Simulation summary

Calculations on Zn/Zr co-substituted GaN in the layered hexagonal phase, kept flat, with cation-site fractions of 25% and 25%, respectively (stress-free, one quasi-random Ga24Zn12Zr12N48 cell) with r2SCAN+rVV10 yield an effective number of nearest neighbors of Ga of 3.7, a mean bond length around Ga of 1.975 Å, an effective number of nearest neighbors of Zn of 3.7, a mean bond length around Zn of 2.053 Å, an effective number of nearest neighbors of Zr of 4.4 and a mean bond length around Zr of 2.105 Å.
With r2SCAN+rVV10, we obtain for layered hexagonal (held flat) GaN with Lu on 41.7% of the cation sites (stress-free, one quasi-random Ga28Lu20N48 cell) an effective number of nearest neighbors of Ga of 3.9, a mean bond length around Ga of 2.006 Å, an effective number of nearest neighbors of Lu of 4.7, a mean bond length around Lu of 2.218 Å, an effective number of nearest neighbors of N of 3.9 and a mean bond length around N of 2.078 Å.
Calculations on polar orthorhombic Hf0.5Zr0.5O2 (space group 29) with cation-site Ga at 6.25% and compensating O vacancies on 1.56% of the O sublattice (clamped to the polar phase's (111) plane at 0% biaxial strain, in its own lowest orientation, one quasi-random Hf15Zr15Ga2O63 cell) with r2SCAN+rVV10 yield an effective number of nearest neighbors of Ga of 5.0, a mean bond length around Ga of 1.963 Å, an effective number of nearest neighbors of Hf of 6.7, a mean bond length around Hf of 2.127 Å, an effective number of nearest neighbors of Zr of 6.5 and a mean bond length around Zr of 2.135 Å.
Calculations on wz-GaN:Zn,Hf with 12.5% Zn and 12.5% Hf as percentages of all cation sites (stress-free, one quasi-random Ga36Zn6Hf6N48 cell) with r2SCAN+rVV10 yield an effective number of nearest neighbors of Ga of 3.9, a mean bond length around Ga of 1.950 Å, an effective number of nearest neighbors of Hf of 4.0, a mean bond length around Hf of 2.040 Å, an effective number of nearest neighbors of Zn of 3.9 and a mean bond length around Zn of 2.030 Å.
With r2SCAN+rVV10, we obtain for oxygen-deficient antipolar Pbca ZrO2 with cation fractions of 6.25% Ga and 6.25% Sc compensated by vacancies at 3.12% of the oxygen positions (stress-free, one quasi-random Zr28Ga2Sc2O62 cell) an effective number of nearest neighbors of Ga of 5.5, a mean bond length around Ga of 1.996 Å, an effective number of nearest neighbors of Zr of 6.6, a mean bond length around Zr of 2.140 Å, an effective number of nearest neighbors of Sc of 6.0 and a mean bond length around Sc of 2.142 Å.
With r2SCAN+rVV10, we obtain for polar orthorhombic Hf0.75Zr0.25O2 (space group 29) with cation-site Ga at 6.25% and compensating O vacancies on 1.56% of the O sublattice (stress-free, one quasi-random Hf23Zr7Ga2O63 cell) an effective number of nearest neighbors of Ga of 5.0, a mean bond length around Ga of 1.966 Å, an effective number of nearest neighbors of Hf of 6.6, a mean bond length around Hf of 2.126 Å, an effective number of nearest neighbors of Zr of 6.6 and a mean bond length around Zr of 2.134 Å.
With r2SCAN+rVV10, we obtain for wurtzite GaN alloyed with La at 8.33% of the cation sites ((0001) film at +2% biaxial strain, one quasi-random Ga44La4N48 cell) an effective number of nearest neighbors of Ga of 4.0, a mean bond length around Ga of 1.974 Å, an effective number of nearest neighbors of La of 4.2, a mean bond length around La of 2.353 Å, an effective number of nearest neighbors of N of 3.8 and a mean bond length around N of 1.980 Å.
With r2SCAN+rVV10, we obtain for anion-substituted WZ GaN ([P] = 4.17% of anions) (stress-free, Ga48P2N46 cell) an effective number of nearest neighbors of Ga of 3.9, a mean bond length around Ga of 1.955 Å, an effective number of nearest neighbors of N of 4.0, a mean bond length around N of 1.951 Å, an effective number of nearest neighbors of P of 4.0 and a mean bond length around P of 2.232 Å.
With r2SCAN+rVV10, we obtain for cubic rocksalt (B1) GaN with zinc and titanium substituting 12.5% and 12.5% of the cations, respectively (stress-free, one quasi-random Ga36Zn6Ti6N48 cell) an effective number of nearest neighbors of Ga of 5.9, a mean bond length around Ga of 2.105 Å, an effective number of nearest neighbors of Ti of 5.6, a mean bond length around Ti of 2.071 Å, an effective number of nearest neighbors of Zn of 5.9 and a mean bond length around Zn of 2.180 Å.
With r2SCAN+rVV10, we obtain for wurtzite GaN with Gd on 8.33% of the cation sites ((0001) film at 0% biaxial strain, one quasi-random Ga44Gd4N48 cell) an effective number of nearest neighbors of Ga of 4.0, a mean bond length around Ga of 1.953 Å, an effective number of nearest neighbors of Gd of 4.0, a mean bond length around Gd of 2.229 Å, an effective number of nearest neighbors of N of 3.8 and a mean bond length around N of 1.961 Å.
Calculations on wz-GaN:Ca,Zr with 12.5% Ca and 12.5% Zr as percentages of all cation sites (stress-free, one quasi-random Ga36Ca6Zr6N48 cell) with r2SCAN+rVV10 yield an effective number of nearest neighbors of Ga of 3.9, a mean bond length around Ga of 1.958 Å, an effective number of nearest neighbors of Zr of 4.0, a mean bond length around Zr of 2.070 Å, an effective number of nearest neighbors of Ca of 4.0 and a mean bond length around Ca of 2.276 Å.
Calculations on wurtzite GaN with La on 41.7% of the cation sites (stress-free, one quasi-random Ga28La20N48 cell) with r2SCAN+rVV10 yield an effective number of nearest neighbors of Ga of 3.8, a mean bond length around Ga of 1.979 Å, an effective number of nearest neighbors of La of 4.0, a mean bond length around La of 2.388 Å, an effective number of nearest neighbors of N of 3.0 and a mean bond length around N of 2.042 Å.